Compound & Space group & Case & Functional & Remark & Result \\
\hline
TaNb$_{4}$Fe & C2/m & - & r²SCAN & - & mean density of states in a window of roughly ±0.4 eV centred on E$_{F}$ 0.962 states/eV per atom; spin polarization P close to the Fermi level -2.04 %; Hill shear modulus 44.35 GPa; Young's modulus E in the Hill approximation 122.4 GPa; highest spin magnetic moment among all atomic sites 2.057 μB; mixing enthalpy with respect to C2/m Ta$_{5}$Fe and C2/m Nb$_{5}$Fe 14.02 meV/atom \\
SrTa4O11 & P6322 & Zr substituting for Ta (site 2 of 2), 1 in 8 & GGA-PBEsol & doubtful & substitution energy 1.23 eV \\
MgRh$_{6}$Si$_{4}$ & P$\bar{6}$m2 & Si-site As (9-fold site), 1 of 12 replaced & GGA-PBEsol & - & mean density of states in a window of roughly ±0.4 eV centred on E$_{F}$ 0.375 states/eV per atom \\
B$_{24}$AuSi$_{7}$ & Cm & pair in the close arrangement & LDA & - & calculated widest gap in the density of states around E$_{F}$ 0.515 eV; calculated HOMO-LUMO gap 0.000 eV \\
NbV$_{5}$W$_{4}$ & P4/mmm & - & N12 & - & mean density of states in a window of roughly ±0.2 eV centred on E$_{F}$ 1.052 states/eV per atom \\
TaCo$_{4}$Al$_{5}$ & P4/mmm & - & HSE06 & - & calculated bandgap 0.00 eV \\
K$_{2}$CuSb & Cmcm & - & HSE06 & - & calculated bandgap 1.76 eV \\
VW$_{2}$CN$_{2}$ & P$\bar{6}$m2 & neutral vacant vanadium site, 24-atom host supercell & optB88-vdW & - & mean density of states in a window of roughly ±0.4 eV centred on E$_{F}$ 0.341 states/eV per atom \\
Cs$_{4}$MgAsP & R3m & - & HSE06 & - & θ$_{D}$^el 114.2 K \\
Mg$_{2}$GeSe$_{4}$ & I$\bar{4}$2m & neutral vacant Mg site, 35-atom host supercell & r²SCAN & - & mean radial shift ⟨Δr⟩ of the defect's first neighbours (negative if inward) -0.201 Å; maximum atomic displacement in the host lattice 0.223 Å \\
In$_{7}$PAs$_{4}$Sb$_{2}$ & P1 & neutral P antisite on the As site (site 4 of 4), 28-atom host supercell & r²SCAN & - & mean radial shift ⟨Δr⟩ of the defect's first neighbours (negative if inward) -0.062 Å; maximum atomic displacement in the host lattice 0.073 Å \\
Zr$_{2}$CoGa & P2$_{1}$/m & (010) surface, slab thickness = 7.5 Å & LDA & doubtful: it includes the strain energy of another functional's geometry & surface energy σ 2.04 J/m2 \\